Computed values

crystal  system  method  isotropic ¹⁷O hyperfine coupling a [MHz]  axial ¹⁷O hyperfine coupling b (A∥ = a + 2b) [MHz]  quadrupole coupling eQVzz/h of ¹⁷O [MHz]  field-gradient asymmetry η  net spin on the atom (in its Voronoi cell) [electrons]  net s spin on the atom (in its PAW sphere) [electrons]
monoclinic HfO₂  Cu-Lu pair (Cuᵢ–Lu_Hf), charge +1, spin 1/2, about C1 symmetry, nucleus: O with 1 Cu at 1.91 Å and 3 Hf at 2.13 to 2.19 Å, 1.91 Å from the atom with the most spin  HSE  -33.1  -16.7  -3.18  0.51  0.091  0.004